Calculated properties

* MnFe3PdNi3 (Imm2): r²SCAN magnetic moment per atom 1.90 μ_B/atom
* Sc2Co9Ga (P4/mmm): MACE-MPA-0 (machine-learned potential) C44 73.84 GPa, Poisson's ratio (Voigt–Reuss–Hill average) 0.391, polycrystalline P-wave velocity 5.105 km/s, transverse sound velocity v$_t$ of the polycrystalline aggregate 2.163 km/s, Θ$_D$ (elastic) 314.0 K